crystal & symmetry & system & theory & result \\
\hline
Ca$_{3}$Co$_{2}$Sn$_{7}$ & Cmmm & - & r²SCAN & mean Bader basin volume (Ca) 14.9 Å³; mean Bader basin volume (Co) 17.3 Å³; mean Bader basin volume (Sn) 29.8 Å³ \\
Tl$_{4}$AsI$_{7}$ & C2/m & - & r2SCAN+rVV10 & formation energy -0.48 eV per atom \\
HfNiPdZn & I$\bar{4}$m2 & - & r²SCAN & electrons per atom (filled shells, Zn 3d) 9.9; band centre from the Fermi level (filled shells, Zn 3d) -7.76 eV \\
Sr4PtCu3 & Pmm2 & - & r²SCAN & interband ε2 (0.5 eV) 37; interband ε2 (0.75 eV) 23; interband ε2 (1 eV) 18; interband ε2 (1.25 eV) 16; interband ε2 (1.5 eV) 14; interband ε2 (2 eV) 12 \\
ordered CoGa$_{0.5}$Al$_{0.5}$ & P4/mmm & - & r²SCAN & reflectance (450 nm) 40 %; reflectance (550 nm) 50 %; reflectance (633 nm) 56 %; reflectance (650 nm) 55 % \\
La$_{6}$ScGe$_{2}$S$_{14}$ & P3 & - & r²SCAN & nearest neighbours (Ge–S) 2.19 Å; nearest neighbours (Sc–S) 2.59 Å; nearest neighbours (La–S) 2.91 Å \\
RbNaCu2I4 & I222 & - & r2SCAN+rVV10 shifted to the HSE06 gap & refractive index at long wavelengths 1.92; electronic permittivity 3.67; refractive index at 589 nm 1.98; birefringence at long wavelengths 0.064; birefringence at 589 nm 0.054; Abbe number 18 \\
NaC$_{2}$N$_{3}$ & P2$_{1}$/c & - & r²SCAN & nearest neighbours (C–N) 1.17 Å; nearest neighbours (Na–N) 2.38 Å \\
NH$_{4}$NaPO$_{3}$F·H$_{2}$O & Pc & - & r2SCAN+rVV10 & hole density of states mass 16 m_e; effective density of valence states at 300 K 1.6e+21 per cm³; distance to the next valence band 0.00 eV \\
MgIn$_{2}$Sn$_{5}$ & Imm2 & - & r²SCAN & width of hyperbolic range 0.00 eV; mean interband ε2 from 800 to 2500 nm 94 \\
V3Mo2Ru & P4/mmm & - & r²SCAN & resistivity times mean free path along worst axis 8.89 ×10⁻¹⁶ Ω m² \\
ThPd6Pb & P4/mmm & - & r²SCAN & absorption of a small sphere in water (400 to 700 nm) 12 μm²/μm³; absorption of a small sphere in water (700 to 1350 nm) 3.6 μm²/μm³ \\
Sr$_{3}$Ag$_{2}$Al$_{9}$ & Immm & - & r²SCAN & field gradient Vzz (Ag) -2.56 ×10²¹ V/m²; field gradient's asymmetry (Ag) 0.88 \\
C11H14BrNO3S & P-1 & - & r2SCAN+rVV10 & electron effective mass 7.10 electron masses \\
CaPt$_{2}$AlSi & I$\bar{4}$m2 & - & r²SCAN & states at the Fermi level 0.41 per eV per atom \\
NbFe$_{2}$Pt$_{9}$ & P4/mmm & - & r²SCAN & nearest neighbours (Fe–Pt) 2.70 Å; nearest neighbours (Pt–Pt) 2.76 Å; nearest neighbours (Nb–Pt) 2.77 Å \\
Zr$_{6}$C$_{2}$NS$_{3}$ & C2/m & - & r²SCAN & mean Bader basin volume (Zr) 12.9 Å³; mean Bader basin volume (C) 14.8 Å³; mean Bader basin volume (N) 13.4 Å³; mean Bader basin volume (S) 21.8 Å³ \\
(B2H4Br2)(H2) & P-1 & - & r2SCAN+rVV10 & distance to the next valence band 0.15 eV \\
Nb$_{2}$FeRuSb$_{2}$ & Pm & 57Fe Mössbauer spectrum & r²SCAN & mean isomer shift against α-iron 0.06 mm/s \\
YNi$_{12}$ & I4/mmm & - & r²SCAN & magnetisation 0.54 T; spin polarisation at Fermi level -77 % \\
Ba3Ag2Au4 & C2/m & - & r²SCAN & resistivity times mean free path along worst axis 42.1 ×10⁻¹⁶ Ω m² \\
YMgGa2 & P4/mmm & - & r²SCAN & electrons per atom (filled shells, Y 4d) 2.5; band centre from the Fermi level (filled shells, Y 4d) -2.07 eV; electrons per atom (filled shells, Ga 4s) 1.2; band centre from the Fermi level (filled shells, Ga 4s) -6.13 eV; electrons per atom (filled shells, Ga 4p) 2.4; band centre from the Fermi level (filled shells, Ga 4p) -2.37 eV \\
NaCd$_{2}$AlS$_{4}$ & I$\bar{4}$2m & - & r2SCAN shifted to the HSE06 gap & refractive index at long wavelengths 2.13; electronic permittivity 4.53; refractive index at 589 nm 2.22; birefringence at long wavelengths 0.027; birefringence at 589 nm 0.024; Abbe number 16 \\
NbPd$_{6}$Sb & P4/mmm & - & r²SCAN & nearest neighbours (Nb–Pd) 2.75 Å; nearest neighbours (Pd–Pd) 2.75 Å; nearest neighbours (Pd–Sb) 2.81 Å \\